1. Ni(CO)<sub>2</sub> adsorbed on Ni-precovered (15.6 nm⁻²) Si-terminated NiSi<sub>2</sub>(111), cell cross-section 1.15 nm^2: rev-vdW-DF2 minimum Ni-Ni bond length between adsorbate and surface 2.35 Å, d(Ni_ads–Si_surf), shortest 2.51 Å, d(C_ads–Ni_surf), shortest 1.98 Å, Ni–C bond length in the adsorbate 1.84 Å, C–O bond length in the adsorbate 1.17 Å
2. bare tetragonal SrTiO3(001), SrO-ended, ordered monolayer of the thiol C6H6S (R-SH → RS* + H*, R = phenyl, H* on a surface anion): rev-vdW-DF2 (remark: this kind of calculation missed its lab check; at one density or more, protons moved, so the layer isn't quite the equation's product) surface coverage that minimizes the energy per molecule (out of 2.2, 3.3 and 4.95) 2.20 molecules/nm²